First-principles data

## AlB3PNAs2 [Cm]
GGA-PBEsol results
remark: doubtful: the cell and its end members may not have kept one structure
energy relative to the composition-weighted average of AlB₃P₂As₂ and AlB₃N₂As₂ in their Cmm2 forms: 86.29 meV/atom